DFT results

With DFT-PBEsol, we obtain for the (10-10) surface of TiMoN2 (P-3m1) (7.4 Å film) an average nearest-neighbour interatomic distance of 2.068 Å, a slab thickness between the outermost nuclei of 6.124 Å and a minimum interatomic distance of 1.982 Å.
Calculations on Na2CuAgCo4O8 (P-1) with PET-OMAD-S (machine-learned potential) yield a cell volume per atom of 10 Å³/atom.